Simulation summary

| compound | symmetry | case | theory | wave-like tunneling fraction of κL at room temperature from the Boltzmann transport equation with a machine learning potential [%] | fraction of the scattering of heat-carrying phonons arising from four-phonon (4ph) processes at room temperature in a Boltzmann transport calculation with a machine learning interatomic potential (MLIP) [%] | mean free path above which phonons carry half of the heat at room temperature (Boltzmann transport, machine-learned potential) [nm] | phonon thermal conductivity along a at room temperature from the BTE with MLIP force constants [W m-1 K-1] | MLIP-BTE κl ∥ b at room temperature [W m-1 K-1] | lattice thermal conductivity along [001] at room temperature obtained by solving the BTE with MLIP force constants [W m-1 K-1] |
|---|---|---|---|---|---|---|---|---|---|
| Mg2ZnSb2 | I41/acd, no. 142 | temperature: 300 | Boltzmann equation in PET-MAD, on a structure that the potential relaxed and DFT didn't | 27.18 | 6.3 | 56.8 | 1.02 | 1.02 | 0.79 |
| LuAlB2O6 | R-3 | temperature: 300 | Boltzmann equation in PET-MAD, on a structure that the potential relaxed and DFT didn't | 3.67 | 4.9 | 55.0 | 11.21 | 11.21 | 11.60 |